CsHS (No. 11) (under biaxial strain of -0.5% in the (010) plane) was studied in DFT-r2SCAN (remark: without LO-TO splitting), where its top zone-centre optical mode equals 2662 cm^-1.

In3AlSb2As2 (No. 25) was studied in DFT-PBEsol, where its E_f equals -0.1 eV/atom.